Calculated properties

GeSb2Te4, isolated sheet by DFT-HSE06 (remark: doubtful: the step to a band edge, which was taken from another method's bands, may not hold here) → theoretical band-gap energy 0.50 eV
hcp Y by DFT-PBEsol → lowest Γ-point phonon frequency excluding acoustic modes (imaginary reported as negative) 89.94 cm^-1
Y2TaSbO8 (Cm) by optB88-vdW (remark: doubtful) → hole conductivity effective mass (directional harmonic mean) 2.101 mₑ
ZrGeO4 (I-4m2), +3% (110) biaxial strain by GW (G0W0@PBE) → theoretical band-gap energy 4.50 eV
cubic ZnTe, +2.25% (001) biaxial strain by DFT-PBEsol → E(ε) − E(0) 5.358 meV/atom, mean in-plane stress σ_∥ (positive = tensile) 1.381 GPa
Li2Sn2O5 (Ccc2) by DFT-PBEsol → a 6.247 Å, cell length b 16.63 Å, c lattice constant 5.233 Å, ρ 4.048 g/cm³, mean distance to the closest neighbouring atom 1.936 Å, minimum first-shell coordination distance d_min of Sn 1.910 Å
TaVS8 (P422), lattice fixed to that of TaNbS8 by DFT-PBE → mean distance to the closest neighbouring atom 2.283 Å, mean distance between the vanadium site and the 8 closest atoms 2.512 Å
ordered In0.5Al0.5As0.25Sb0.75 (Pmm2) by DFT-PBEsol → theoretical smallest direct gap 0.308 eV
WSeTe, isolated sheet by HSE06@PBE → electron affinity 3.31 eV
wurtzite CdS (P63mc) by WC → theoretical band-gap energy 1.06 eV; vs experiment: band gap = 2.42 eV (hexagonal)
Sr2ZrRuO6 (P4/mmm) by DFT-HSE06 (remark: not the ground state) → maximum spin magnetic moment on a single atom 1.531 μB
InGaAl2O6 (Cm) by DFT (LDA) → effective mass of electrons 0.27 mₑ
NaLaZr2O6 (Imm2) by r2SCAN+D3(BJ)-ATM → total energy with respect to the Amm2 structure -27.71 meV/atom
ordered Zr0.5Hf0.5O2 (P2_1/m), external pressure of 6 GPa by HSE06@PBE → theoretical band-gap energy 6.29 eV
InBP2 (P3m1), uniaxial strain ∥ [0001]: +3%, transverse dimensions constant by revPBE → electronic DOS in a window of about ±0.2 eV centered on the Fermi energy 0.127 states/eV per atom, E(ε) − E(0) 12.07 meV/atom, uniaxial tensile stress (negative in compression) 6.164 GPa
In2CTe (R3m) by PBE+D4 (remark: without LO-TO splitting) → maximum zone-center phonon frequency (no LO-TO splitting) 484 cm^-1
In5AlP6 (Cm), uniaxial strain ∥ [001]: +3% by DFT-r2SCAN → effective mass of electrons 0.10 mₑ
Co3PdSi4 (R3) by MACE-MPA-0 (machine-learned potential) → G_H 90.13 GPa, Young's modulus (Voigt–Reuss–Hill average) 238.3 GPa, elastic constant C11 346.9 GPa, elastic constant C12 160.6 GPa, elastic constant C13 156.7 GPa, elastic constant C33 369.6 GPa
ThCr2Si2-type BaCu2S2, uniaxial strain ∥ [100]: -2% by PBE+D3 (remark: without LO-TO splitting) → maximum zone-center phonon frequency (no LO-TO splitting) 293 cm^-1
Ti4NbN5 (C2/m) by LAK → electronic DOS in a window of about ±0.2 eV centered on the Fermi energy 0.414 states/eV per atom
ordered Mg0.25Zn0.75S0.5Se0.5 (Pm), +2.4% shear, axes [001] and [100] by DFT-PBEsol → theoretical band-gap energy 1.48 eV
TiV3O8 (P2/m), external pressure of 15 GPa by rSCAN → net magnetic moment μ 0.25 μB/atom
InH2F (P4/mmm) by LAK → electronic DOS in a window of about ±0.2 eV centered on the Fermi energy 0.046 states/eV per atom
CuCdZn2O4 (P3m1) by PET-OMat-S (machine-learned potential) → volume per atom 13.3 A^3/atom
ordered Ge0.5Si0.5O2 (Pmn2_1), +3% shear, axes [001] and [100] by rigid-ion Morse (force field) → lowest Γ-point phonon frequency excluding acoustic modes (imaginary reported as negative) 150.8 cm^-1
GeSi11 (Cm), -2.4% (001) biaxial strain by Tersoff (force field) → volume per atom 19.6 A^3/atom
MgCo6Sn6 (P6/mmm) by PET-OMat-S (machine-learned potential) → volume per atom 16.3 A^3/atom
VMoO5 (P4/n), +1.2% shear, axes [001] and [110] by DFT-r2SCAN → net magnetic moment μ 0.14 μB/atom
Ba2CdTeS6 (I4/m), external pressure of 3 GPa by DFT-PBEsol → volume per atom 24.3 A^3/atom
ZnInAlO4 (Imma), -3% uniaxial strain along [010] by DFT-PBEsol → E(ε) − E(0) 6.406 meV/atom, uniaxial tensile stress (negative in compression) -6.207 GPa
Cr3PtB2C (Cmcm) by DFT-PBE → maximum spin magnetic moment on a single atom 0.900 μB
In2GaAs3 (Imm2) by DFT-PBE (remark: without LO-TO splitting) → maximum zone-center phonon frequency (no LO-TO splitting) 239 cm^-1